| formula | space group | case | functional | result | experiment |
|---|---|---|---|---|---|
| B1 indium nitride | - | P = 1 GPa | vdW-DF3-opt2 | Poisson's ratio (Hill average) 0.251; longitudinal speed of sound in a polycrystal 6.028 km/s; transverse speed of sound in a polycrystal 3.477 km/s; elastic Debye temperature 491.5 K | InN (P63mc) at ambient pressure: Debye temperature = 674 K (300 K) |
| Ni₃CuO | Pm3̄m | - | BEEF-vdW | Poisson's ratio (Hill average) 0.378; longitudinal speed of sound in a polycrystal 5.236 km/s; transverse speed of sound in a polycrystal 2.321 km/s; elastic Debye temperature 349.4 K | - |
| fluorite-type magnesium hydride | - | - | rVV10 | Poisson's ratio (Hill average) 0.360 | - |
| NbRuFeIn | F4̄3m | - | HSE12s | Poisson's ratio (Hill average) 0.254; longitudinal speed of sound in a polycrystal 6.178 km/s; transverse speed of sound in a polycrystal 3.550 km/s; elastic Debye temperature 475.3 K | - |
| Mo₃Pd | Pm3̄n | - | GGA-PBEsol | Poisson's ratio (Hill average) 0.352; longitudinal speed of sound in a polycrystal 5.981 km/s; transverse speed of sound in a polycrystal 2.860 km/s; elastic Debye temperature 387.4 K | - |
| LiTiRhPb | F4̄3m | - | HSE | Poisson's ratio (Hill average) 0.332; longitudinal speed of sound in a polycrystal 4.585 km/s; transverse speed of sound in a polycrystal 2.298 km/s; elastic Debye temperature 305.9 K | - |
| gallium antimonide | Pa3̄ | - | r²SCAN | Poisson's ratio (Hill average) 0.222; Vickers hardness (empirical estimate) 5.357 GPa; longitudinal speed of sound in a polycrystal 4.069 km/s; transverse speed of sound in a polycrystal 2.432 km/s; elastic Debye temperature 268.8 K | GaSb (F-43m): longitudinal speed of sound = 4.26 km/s (298 K), transverse speed of sound = 2.52 km/s, Debye temperature = 266 K; GaSb (sphalerite, F-43m): Poisson's ratio = 0.3; GaSb (zinc blende, F-43m): microindentation hardness = 469 kgf/mm², or 4.6 GPa (20 g load, PMT-3 microhardness tester) |
| C | Fd-3m | - | GGA-PBEsol | Poisson's ratio (Hill average) 0.079; Vickers hardness (empirical estimate) 79.65 GPa; longitudinal speed of sound in a polycrystal 18.03 km/s; transverse speed of sound in a polycrystal 12.19 km/s; elastic Debye temperature 2227 K | Poisson's ratio = 0.07 (diamond, 298 K), microindentation hardness = 100 GPa (diamond), longitudinal speed of sound = 18000 m/s (diamond, average value), transverse speed of sound = 12.3 km/s (diamond, derived from measured elastic constants), Debye temperature = 2230 K (diamond, limit as T approaches 0 K) |
| MoCr4Al | F-43m | - | GGA-PBEsol | Poisson's ratio (Hill average) 0.309; longitudinal speed of sound in a polycrystal 7.223 km/s; transverse speed of sound in a polycrystal 3.796 km/s; elastic Debye temperature 544.9 K | - |
| Rb2NbBr6 | Fm-3m | - | r²SCAN | Poisson's ratio (Hill average) 0.281; longitudinal speed of sound in a polycrystal 2.403 km/s; transverse speed of sound in a polycrystal 1.326 km/s; elastic Debye temperature 137.0 K | - |
| K₂ZrTaS₆ | Fm3̄m | - | r²SCAN | Poisson's ratio (Hill average) 0.277; longitudinal speed of sound in a polycrystal 5.918 km/s; transverse speed of sound in a polycrystal 3.284 km/s; elastic Debye temperature 377.2 K | - |
| Pd7Pb | Fm-3m | - | LDA | Poisson's ratio (Hill average) 0.390; longitudinal speed of sound in a polycrystal 4.489 km/s; transverse speed of sound in a polycrystal 1.907 km/s; elastic Debye temperature 260.0 K | - |
| TlPdF3 | Pm-3m | - | BLYP | Poisson's ratio (Hill average) 0.369; longitudinal speed of sound in a polycrystal 3.516 km/s; transverse speed of sound in a polycrystal 1.602 km/s; elastic Debye temperature 208.8 K | - |
| LaPd₅ | F4̄3m | constrained to the LaCu₅ lattice | r²SCAN | Poisson's ratio (Hill average) 0.381; longitudinal speed of sound in a polycrystal 5.665 km/s; transverse speed of sound in a polycrystal 2.485 km/s; elastic Debye temperature 337.4 K | - |
| K₂TiPoO₆ | Fm3̄m | - | r²SCAN | Poisson's ratio (Hill average) 0.215; longitudinal speed of sound in a polycrystal 7.226 km/s; transverse speed of sound in a polycrystal 4.354 km/s; elastic Debye temperature 611.4 K | - |
| Cs₂SiH₆ | Fm3̄m | - | r²SCAN | Poisson's ratio (Hill average) 0.292; longitudinal speed of sound in a polycrystal 3.038 km/s; transverse speed of sound in a polycrystal 1.647 km/s; elastic Debye temperature 212.0 K | - |
| L21 TiFe₂Sn | - | - | r²SCAN | Poisson's ratio (Hill average) 0.243; longitudinal speed of sound in a polycrystal 6.603 km/s; transverse speed of sound in a polycrystal 3.849 km/s; elastic Debye temperature 534.2 K | - |
| TiNbCo₆ | Fm3̄m | - | r²SCAN | Poisson's ratio (Hill average) 0.265; longitudinal speed of sound in a polycrystal 6.918 km/s; transverse speed of sound in a polycrystal 3.913 km/s; elastic Debye temperature 575.7 K | - |
| TlVN₂ | Fd3̄m | - | SG4 | Poisson's ratio (Hill average) 0.405; longitudinal speed of sound in a polycrystal 4.647 km/s; transverse speed of sound in a polycrystal 1.857 km/s; elastic Debye temperature 242.9 K | - |
| GaBiS₂ | C2/c | - | MACE-MPA-0 (machine-learned potential) | Poisson's ratio (Hill average) 0.362; longitudinal speed of sound in a polycrystal 4.096 km/s; transverse speed of sound in a polycrystal 1.904 km/s; elastic Debye temperature 223.6 K | - |
| KBaBi | F4̄3m | - | HSE | Poisson's ratio (Hill average) 0.279; longitudinal speed of sound in a polycrystal 2.670 km/s; transverse speed of sound in a polycrystal 1.478 km/s; elastic Debye temperature 134.0 K | - |
| Mg2C | Fm-3m | - | r²SCAN | Poisson's ratio (Hill average) 0.152; longitudinal speed of sound in a polycrystal 9.335 km/s; transverse speed of sound in a polycrystal 5.977 km/s; elastic Debye temperature 826.6 K | - |
| TiRuRhB | F4̄3m | - | r²SCAN | Poisson's ratio (Hill average) 0.336; longitudinal speed of sound in a polycrystal 6.630 km/s; transverse speed of sound in a polycrystal 3.295 km/s; elastic Debye temperature 479.3 K | - |
| TaF₃Cl | Pm3̄m | - | LDA | Poisson's ratio (Hill average) 0.365 | - |